Simulation summary

r2SCAN meta-GGA run on ilmenite CdSnO₃, (11-20) facet, 11.0 Å film (remark: doubtful: it includes the strain energy of another functional's geometry) finished: γ_surf = 1.36 J/m2
MACE-MPA-0 (machine-learned potential) run on PdGa₂Al₂Ge (R3m), (11-20) facet, 8.6 Å film finished: γ_surf = 0.68 J/m2
rev-vdW-DF2 run on CsCNS (Pnma), (100) surface, 7.9 Å film (remark: doubtful: it includes the strain energy of another functional's geometry) finished: γ_surf = 0.23 J/m2
DFT (PBE) run on ScAlN₂ (Pmmn), (010) facet, 8.7 Å film (remark: doubtful: it includes the strain energy of another functional's geometry) finished: γ_surf = 0.95 J/m2
WC run on C3Si5 (R3m), (11-20) surface, 7.9 Å film (remark: doubtful: it includes the strain energy of another functional's geometry) finished: γ_surf = 1.70 J/m2
DFT-LDA run on ZrO2 (Pca21), (100) surface, 10.6 Å film (remark: doubtful) finished: γ_surf = 1.70 J/m2; vs measured: ZrO2 (monoclinic, P21/c): mean surface energy 3.4 J/m² (surface enthalpy, anhydrous surface, averaged over facets, calorimetry on nanoparticles)
r2SCAN meta-GGA run on anti-CdI2-type CTa₂, (11-20) facet, 4.6 Å film (remark: doubtful: it includes the strain energy of another functional's geometry) finished: γ_surf = 3.61 J/m2
DFT (PBEsol) run on B33 ZrNi (Cmcm), (010) facet, 14.8 Å film finished: γ_surf = 1.75 J/m2
DFT (PBEsol) run on marcasite-type RuSb2 (Pnnm), (010) surface, 16.7 Å film finished: γ_surf = 1.35 J/m2
DFT (PBEsol) run on HfTiN (Cmmm), (100) facet, 13.9 Å film finished: γ_surf = 2.30 J/m2
PET-OMat-S (machine-learned potential) run on Zr₂TaC₃ (I4/mmm), (001) facet, 13.8 Å film finished: γ_surf = 1.37 J/m2
DFT-LDA run on rock-salt YN, (110) facet, 10.3 Å film (remark: doubtful: it includes the strain energy of another functional's geometry) finished: γ_surf = 2.39 J/m2
PET-OMAD-S (machine-learned potential) run on AgCd (Pm-3m), (110) facet, 9.4 Å film finished: γ_surf = 0.86 J/m2
r2SCAN meta-GGA run on WZ AlAs, (10-10) facet, 10.5 Å film finished: γ_surf = 0.76 J/m2
PET-OMAD-S (machine-learned potential) run on 15R-ZnS (R3m), (11-20) facet, 5.7 Å film finished: γ_surf = 0.52 J/m2
DFT (PBE) run on Ti₂MoAl (Fm-3m), (110) facet, 8.9 Å film (remark: doubtful: it includes the strain energy of another functional's geometry) finished: γ_surf = 2.05 J/m2